At the r2SCAN level, MnRh6Zn5 (space group Cmmm) shows an RMS Fermi velocity vF,rms of 3.54 10⁵ m/s, a Drude plasma frequency for E ∥ a of 4.15 eV, an ωp,b of 3.23 eV and a plasma frequency for light polarized along c of 3.35 eV. At the r2SCAN+rVV10 level, Sc4AuGa3 (space group P4/mmm) shows a crystal density of 6.51 g/cm³, an energy above the lowest-energy combination of other phases of 33 meV per atom, an atomization energy per atom of 4.42 eV atom⁻¹ and a DOS at the Fermi level of 0.53 per eV per atom. At the r2SCAN level, Er4SiTe3 (space group Cmmm) shows a formation energy of -1.4 eV atom⁻¹. According to r2SCAN, interstitial O in FeIr2 (space group Immm) has an Eb of one added O atom of -0.42 eV, an effective volume of one added oxygen atom of 11.1 Å³ and a ΔM_tot of the cell on adding one O atom of 1.85 Bohr magnetons. According to r2SCAN+rVV10, Ba3Bi2Te2S4 (space group R-3m) has a formation energy of -1.5 eV atom⁻¹. At the r2SCAN+rVV10 level, Pb3TiO5 (space group P21) shows a formation energy of -2.0 eV atom⁻¹. At the PBEsol level, double perovskite La2MgIrO6 shows a rigidity modulus of 54 GPa and a Young's modulus E of 147 GPa. At the r2SCAN+rVV10 level, BaZnGa (space group P-6m2) (remark: the magnetic order is undecided) shows a maximum local moment m_max of 0.05 Bohr magnetons, a saturation magnetisation μ_0M_s of 0.03 T and a magnitude of the spin polarization at the Fermi level of 44 %. At the HSE06 level, Rb2HgSnS4 (space group I-4) (spin-paired calculation) shows a volume of 31 Å³ per atom. According to the Bethe-Salpeter equation (on r2SCAN's bands, from HSE06's gap), scheelite-type sodium rhenate(VII) (gap: HSE06) has an energy of the lowest optically active exciton (with Eg from HSE06) of 3.30 eV. According to r2SCAN, neon at an interstitial site (Ne_i) in Ni8GeSi7 (space group P-1) has an effective volume of one added neon atom of 19.1 Å³ and a ΔM_tot of the cell on adding one Ne atom of 0.00 Bohr magnetons. According to r2SCAN+rVV10, L12 Pt3Ag(110) surface (space group Pm-3m) has a WF of 5.2 eV.